Calculated properties

1. the reaction WOF4(g) + H2(g) + 4/3 NH3(g) → W(s) + 2/3 N2(g) + H2O(g) + 4 HF(g): r²SCAN+rVV10//rev-vdW-DF2 (remark: this method missed its lab check, putting depositions too far uphill) electronic reaction energy 3.41 eV, reaction free energy with each gas at 1 bar (200 °C) 1.86 eV, reaction free energy with each gas at 1 bar (300 °C) 1.53 eV, reaction free energy with each gas at 1 bar (400 °C) 1.20 eV
2. reaction 2 Ni(CO)4(g) + 3/2 [Al(CH3)3]2(g) → Ni2Al3(s) + 9/2 C2H6(g) + 8 CO(g): r²SCAN+rVV10//rev-vdW-DF2 (remark: this method missed its lab check, putting depositions too far uphill) electronic reaction energy 1.54 eV, reaction free energy with each gas at 1 bar (200 °C) -3.80 eV, reaction free energy with each gas at 1 bar (300 °C) -4.88 eV, reaction free energy with each gas at 1 bar (400 °C) -5.92 eV
3. reaction 1/2 [RhCl(CO)2]2(g) + 1/4 [AlH(CH3)2]2(g) → Rh(s) + 1/2 Al(CH3)Cl2(g) + 2 CO(g) + 1/2 CH4(g): optB88-vdW//rev-vdW-DF2 (remark: this method missed its lab check, putting depositions too far uphill) electronic reaction energy 0.39 eV
4. the reaction Co(acac)2(g) + BH3(g) → Co(s) + BH2OC(CH3)(CHC(CH3)(O))(g) + 2 C2H4(g) + CO2(g), acac: acetylacetonate: RPBE//rev-vdW-DF2 (remark: this method missed its lab check, putting depositions too far uphill) electronic reaction energy -1.54 eV, reaction free energy with each gas at 1 bar (200 °C) -3.09 eV, reaction free energy with each gas at 1 bar (300 °C) -3.40 eV, reaction free energy with each gas at 1 bar (400 °C) -3.70 eV
5. overall NiAl(s) deposition reaction from Ni(CH2CHCH2)2(g), AlI3(g) and 5/2 H2(g), releasing 2 CH3CHCH2(g) and 3 HI(g): RPBE//rev-vdW-DF2 (remark: this method missed its lab check, putting depositions too far uphill) electronic reaction energy -0.28 eV, reaction free energy with each gas at 1 bar (200 °C) -0.74 eV, reaction free energy with each gas at 1 bar (300 °C) -0.86 eV, reaction free energy with each gas at 1 bar (400 °C) -0.98 eV
6. reaction Sc(Me-amd)3(g) + SiH2Cl2(g) → ScSi(s) + 3 CH3NC(CH3)NCH2(g) + 3/2 H2(g) + 2 HCl(g), Me-amd: N,N'-dimethylacetamidinate: r²SCAN+rVV10//rev-vdW-DF2 (remark: this method missed its lab check, putting depositions too far uphill) electronic reaction energy 8.88 eV, reaction free energy with each gas at 1 bar (200 °C) 5.31 eV, reaction free energy with each gas at 1 bar (300 °C) 4.68 eV, reaction free energy with each gas at 1 bar (400 °C) 4.04 eV
7. reaction Ir(EtCp)(chd)(g) → Ir(s) + cyclo[C(CHCH3)CHCHCHCH](g) + C6H6(g) + 3/2 H2(g), chd: 1,3-cyclohexadiene: optB88-vdW//rev-vdW-DF2 (remark: this method missed its lab check, putting depositions too far uphill) electronic reaction energy 0.30 eV, reaction free energy with each gas at 1 bar (200 °C) -1.86 eV, reaction free energy with each gas at 1 bar (300 °C) -2.23 eV, reaction free energy with each gas at 1 bar (400 °C) -2.60 eV
8. deposition of solid Ni from gaseous Ni(CO)4 and H2O2 by Ni(CO)4 + 4 H2O2 → Ni + 4 CO2 + 4 H2O, with all other species gaseous: optB88-vdW//rev-vdW-DF2 (remark: this method missed its lab check, putting depositions too far uphill) electronic reaction energy -13.86 eV, reaction free energy with each gas at 1 bar (200 °C) -15.41 eV, reaction free energy with each gas at 1 bar (300 °C) -15.73 eV, reaction free energy with each gas at 1 bar (400 °C) -16.03 eV